Simulation summary

crystal & system & method & remark & result \\
\hline
Pd + Pt system (two neutral atoms in free space) & lowest-energy state found, zero impact parameter, as a function of c.m. collision energy & scalar-relativistic PBE0 & not checked against measurements; lacks spin-orbit coupling, which matters here & r$_{min}$ at 1 eV 1.923 Å; r$_{min}$ at 3 eV 1.840 Å; r$_{min}$ at 10 eV 1.675 Å; r$_{min}$ at 30 eV 1.469 Å; r$_{min}$ at 100 eV 1.211 Å \\
an isolated pair of neutral Cd and Sb atoms & lowest electronic state found, head-on collision, by centre-of-mass energy & scalar-relativistic LDA & not checked against measurements & r$_{min}$ at 1000 eV 0.722 Å; r$_{min}$ at 3000 eV 0.523 Å \\